* monoclinic ordered PbZr0.5Ti0.5O3 (Pm, monoclinic), P_O center (next to 1 Zr), on 1 of 18 sublattice sites: SevenNet-l3i5 (machine-learned potential) energy of substitution 3.9 eV
* A15 Ti3Sb, V_Ti× center, 32-site supercell, μ_Ti at the Ti-rich limit: DFT-PBEsol formation energy E_f 1.5 eV
* triclinic ordered WS0.5Se1.5 (P-1, triclinic), V_S× center, 24 atoms per supercell, pure elements as reference: PBE+D3(BJ) formation energy E_f 3.7 eV
* (11-20) rhombohedral ordered In0.5Ga0.5P0.5As0.5 surface (R3m, rhombohedral), 8.3 Å thick layer: HSE06@PBE calculated energy gap 1.8 eV
* WMo (Cmme), (010) surface, 4.4 Å film: EAM (force field) E_surf 2.4 J/m2
* monoclinic WSeS (C2/m, monoclinic), two-dimensional crystal, 3-layer stack: DFT-PBE ionization potential 4.9 eV
* (110) rock-salt LiH surface, 9.8 Å thick layer: DFT-PBEsol E_surf 0.8 J/m2
* (100) orthorhombic SnSi2Ge3 surface (Pmn21, orthorhombic), 4.1 Å slab, dangling bonds saturated with H: HSE06@PBE calculated energy gap 2.6 eV